Simulation summary

Ti on Al's site next to Zr on Al's site in wurtzite AlN (P63mc) (in its lowest form at each charge) was studied in HSE (remark: the spin is unsure; not checked against measurements), where its transition level above the valence band top at a hydrostatic volume change of -1.5% (0/-1) equals 4.727 eV, its transition level above the valence band top at a hydrostatic volume change of +1.5% (0/-1) equals 4.678 eV, its transition level above the valence band top at -2% biaxial strain in the (001) plane (0/-1) equals 4.926 eV, its transition level above the valence band top at +2% biaxial strain in the (001) plane (0/-1) equals 4.496 eV, its transition level above the valence band top at -1% strain under uniaxial stress along [100] in the most favourable orientation (0/-1) equals 4.737 eV and its transition level above the valence band top at +1% strain under uniaxial stress along [100] in the most favourable orientation (0/-1) equals 4.646 eV.

Co substituting for Ti at the (113) twin boundary in C54 TiSi2 (2.79 solute atoms per nm², with a the shortest axis and c the longest) was studied in PBEsol + Landauer transport (remark: the same calculation in r2SCAN missed its lab check on pure metals' clean boundaries; the solute changed the boundary's structure; may not be converged), where its specific resistance added to the clean boundary's equals 0.24 fΩ m², its specific resistance equals 1.90 fΩ m², its mean electron reflection probability equals 53.2 % and its Landauer conductance per area equals 0.2804 ×10¹⁵ S/m².

Within RPBE//r²SCAN+rVV10, the reaction SiH2Cl* → SiH2* + Cl* (decomposition of an adsorbed fragment; the group's Cl moves to a surface Si atom that is three or more bonds from its site, and its Si atom bonds to a surface Si atom that is two bonds from its site) at the two atoms of one dimer (Si-SiH2Cl and Si-Cl) on otherwise clean Si(001)-(2×1) with one P substituent in the nearest equivalent top site unbonded to the site (2.36 nm² surface cell) (remark: r2SCAN+rVV10 missed its lab check on barriers; a state with two lone dangling bonds may have a lower, spin-polarized form; may be too high, as neighbouring dimers tilt alike at a saddle; the reference surface relaxed to a lower form) is found to have an activation barrier of 0.83 eV.

Pt(CH2CHCH2)2 adsorbed on Si-terminated PtSi(011) (axes b < a < c) precovered with 3.8 N(CH3)2 per nm² (surface cell area 1.58 nm²) was studied in rev-vdW-DF2, where its net Bader charge on the adsorbate equals -1.56 e, its work function change on adsorption equals -0.17 eV and its highest harmonic wavenumber of the adsorbate equals 3128 cm-1.

Al_{Y}-Al_{Y} in C-type yttrium sesquioxide (charge -1, spin 1/2, on the Y site with 6 O at a mean 2.28 Å and the Y site with 6 O at a mean 2.28 Å, about C1 symmetry, nucleus: Al with 4 O at 1.82 to 1.86 Å, part of the defect, 3.26 Å from the atom with the most spin) was studied in DD-PBE0 on HSE06 geometries (remark: the isotropic part lacks core polarization), where its isotropic ²⁷Al hyperfine coupling a equals 27.6 MHz and its axial ²⁷Al hyperfine coupling b (A∥ = a + 2b) equals 0.65 MHz.

Within a collision-limit estimate on r²SCAN-D4//PBE0-D3(BJ), the gas-phase reaction Ti(OH)(OMe)3 → Ti(OMe)3 + OH (remark: not checked against measurements) is found to have a log10 of an upper bound on the high-pressure rate constant in s⁻¹ (200 °C) of -31.6, a log10 of an upper bound on the high-pressure rate constant in s⁻¹ (300 °C) of -22.9 and a log10 of an upper bound on the high-pressure rate constant in s⁻¹ (400 °C) of -16.9.

Within r²SCAN, GaN:Sr,Ge (16.7 and 16.7 cat%, respectively), layered hexagonal structure with the layers fixed flat (no applied stress, one SQS realization with cell contents Ga32Sr8Ge8N48) (remark: the same calculation in HSE06 missed its lab check) is found to have a calculated band gap (counting any defect levels) of 0.85 eV.

SiH2I2 adsorbed on silicon-terminated RhSi(011) with the MnP structure (lattice axes b < a < c) and a precoverage of 12.6 Si per nm² (surface cell area 1.58 nm²) was studied in RPBE//rev-vdW-DF2 (remark: the same calculation in rev-vdW-DF2 missed its lab check on clean surfaces; an adsorbed state may be short-lived; it may split as it lands; the search may have missed a lower arrangement of the layer; it binds differently on the clean surface), where its change in adsorption energy from the clean surface (positive if weaker) equals 0.01 eV.